According to DFT (PBE), Pt2Ni2Cd3Sn3 in Pm has a mean distance from Pt to its 10 nearest neighbours of 2.854 Å.

According to DFT (PBE), Pd3PtGeSi3 in Pm has a mean distance from Pt to its 10 nearest neighbours of 2.694 Å and a mean distance from Pd to its 10 nearest neighbours of 2.711 Å.